First-principles data

formula, space group, case, theory, result
Sr3Sb2O3, P63, point defect H(i), "the study of a defect (r2SCAN, against HSE06's band edges)", E_f(defect) at EF = (EV + EC)/2 for the most favorable chemical potentials 1.61 eV
Li2Be3S4, P-4m2, point defect P(S), "the study of a defect (r2SCAN, against HSE06's band edges, with one trapped carrier's self-interaction removed)", E_f(defect) at EF = (EV + EC)/2 for the most favorable chemical potentials 0.44 eV
Hf2ON2, Iba2, point defect Sc(Hf), "the study of a defect (r2SCAN, against HSE06's band edges, with one trapped carrier's self-interaction removed)", E_f(defect) at EF = (EV + EC)/2 for the most favorable chemical potentials 1.22 eV; acceptor-related emission peak energy 2.63 eV; classical barrier for nonradiative carrier capture 3.83 eV
Ca2TeCl2, P-3m1, point defect S(Cl), "the study of a defect (r2SCAN+rVV10, against HSE06's band edges, with one trapped carrier's self-interaction removed)", E_f(defect) at EF = (EV + EC)/2 for the most favorable chemical potentials 0.16 eV